DFT results

Sc2MnCuPb4 (No. 38) by SevenNet-l3i5 (machine-learned potential) (remark: without LO-TO splitting) -> highest optical phonon frequency at Γ 171 cm^-1
Ga2Al3NP4 (No. 160) by SevenNet-l3i5 (machine-learned potential) (remark: without LO-TO splitting) -> highest optical phonon frequency at Γ 630 cm^-1
Ag3HgSe2 (No. 155) by SevenNet-l3i5 (machine-learned potential) (remark: doubtful: it relaxed to a cell whose proportions differ from the given one's by over 8%; without LO-TO splitting) -> highest optical phonon frequency at Γ 141 cm^-1
Mg2ZrAu (No. 139) by EAM (force field) (remark: doubtful: it relaxed to a cell whose proportions differ from the given one's by over 8%; without LO-TO splitting) -> highest optical phonon frequency at Γ 314 cm^-1
Mg3Zn3Se2Te4 (No. 156) by MACE-MPA-0 (machine-learned potential) (remark: without LO-TO splitting) -> highest optical phonon frequency at Γ 290 cm^-1
LiTiIrSn (No. 216) by PBEsol (remark: without LO-TO splitting) -> highest optical phonon frequency at Γ 408 cm^-1
MnAu4In3 (No. 139) by MACE-MPA-0 (machine-learned potential) (remark: without LO-TO splitting) -> highest optical phonon frequency at Γ 138 cm^-1
C13H12N2O2 (P-1), at 2 GPa by PET-OMat-S+D3(BJ) (machine-learned potential) (remark: without LO-TO splitting) -> highest optical phonon frequency at Γ 3150 cm^-1
V4Cd5O12 (No. 15) by MACE-MPA-0 (machine-learned potential) (remark: without LO-TO splitting) -> highest optical phonon frequency at Γ 607 cm^-1
ReCoIn (No. 107) by MACE-MPA-0 (machine-learned potential) (remark: without LO-TO splitting) -> highest optical phonon frequency at Γ 185 cm^-1
Bi2S2Te (No. 160) by rev-vdW-DF2 (remark: without LO-TO splitting) -> highest optical phonon frequency at Γ 233 cm^-1
Y2W (I4/mmm), at 4 GPa by PBEsol (remark: doubtful: it relaxed to a cell whose proportions differ from the given one's by over 8%; without LO-TO splitting) -> highest optical phonon frequency at Γ 179 cm^-1
C48H20Cl4 (No. 2) by PET-MAD-S 1.6+D3(BJ) (machine-learned potential) (remark: without LO-TO splitting) -> highest optical phonon frequency at Γ 3234 cm^-1
ordered Ga0.4Al0.6As0.8Sb0.2 (No. 44) by PBEsol (remark: without LO-TO splitting) -> highest optical phonon frequency at Γ 371 cm^-1
In3Al3P4As2 (P3m1) by PET-OMat-S (machine-learned potential) (remark: without LO-TO splitting) -> highest optical phonon frequency at Γ 430 cm^-1
CsLiCdF6 (No. 163) by PET-MAD-S 1.6 (machine-learned potential) (remark: without LO-TO splitting) -> highest optical phonon frequency at Γ 475 cm^-1
LuNbSe4 (No. 15) by SevenNet-0 (machine-learned potential) (remark: without LO-TO splitting) -> highest optical phonon frequency at Γ 252 cm^-1
CaZnSeTe (R3m) by vdW-DF3-opt1 (remark: without LO-TO splitting) -> highest optical phonon frequency at Γ 248 cm^-1
CoPd4Zn (No. 123) by rVV10 (remark: without LO-TO splitting) -> highest optical phonon frequency at Γ 222 cm^-1
K2CdCl4 (No. 12) by LDA (remark: without LO-TO splitting) -> highest optical phonon frequency at Γ 249 cm^-1
HgSnSeTe (No. 123) by rVV10 (remark: without LO-TO splitting) -> highest optical phonon frequency at Γ 103 cm^-1
ordered Sn0.25Ge0.25Si0.5O2 (No. 143) by PET-OMAD-S (machine-learned potential) (remark: without LO-TO splitting) -> highest optical phonon frequency at Γ 1164 cm^-1
C7H3F2N (No. 11) by r²SCAN+D3(BJ) (remark: without LO-TO splitting) -> highest optical phonon frequency at Γ 3239 cm^-1
CH3N3O2Se (No. 2), pressure: 4 GPa by PET-OMat-S+D3(BJ) (machine-learned potential) (remark: without LO-TO splitting) -> highest optical phonon frequency at Γ 3142 cm^-1
Pt5Ni2Ge4 (No. 156) by MACE-MPA-0 (machine-learned potential) (remark: without LO-TO splitting) -> highest optical phonon frequency at Γ 263 cm^-1
FeRh2Ga3 (No. 123) by r2SCAN (remark: without LO-TO splitting) -> highest optical phonon frequency at Γ 273 cm^-1
GaAl5As4Sb2 (P3m1) by MACE-MPA-0 (machine-learned potential) (remark: without LO-TO splitting) -> highest optical phonon frequency at Γ 339 cm^-1
MgPbSe2 (No. 123) by SevenNet-0 (machine-learned potential) (remark: without LO-TO splitting) -> highest optical phonon frequency at Γ 132 cm^-1
niobium(IV) sulfide, isolated sheet by SevenNet-0 (machine-learned potential) (remark: without LO-TO splitting) -> highest optical phonon frequency at Γ 343 cm^-1
Hf2Zr4CoSn2 (Amm2) by r2SCAN (remark: without LO-TO splitting) -> highest optical phonon frequency at Γ 214 cm^-1
C12H14N4O6Zn (No. 2), pressure: 2 GPa by r²SCAN+D3(BJ) (remark: without LO-TO splitting) -> highest optical phonon frequency at Γ 3421 cm^-1
Li4LuSc3Te8 (No. 12) by PBEsol (remark: without LO-TO splitting) -> highest optical phonon frequency at Γ 321 cm^-1